Simulation summary

regular Si-Si bond site near the interface in model 3 of the SiO2/Si(001) stack, 1.6 Å into the Si from interface 1, total charge 0, reaction: Si-Si + H2S → Si-SH + H-Si by RPBE (remark: one path at one site in one model; an end point may not be fully relaxed; more than one step, with one saddle converged; not checked against measurements) => apparent reaction barrier measured from the isolated neutral site and gaseous H2S 3.66 eV